Computed values

| Compound | Space group | Theory | Remark | Excess enthalpy over a mechanical mixture of R3̄m LiAuBr₂ and R3̄m NaAuBr₂ [meV per atom] |
|---|---|---|---|---|
| NaLiAu₂Br₄ | P2/m | LDA | doubtful: it includes the strain energy of another functional's geometry | 7.527 |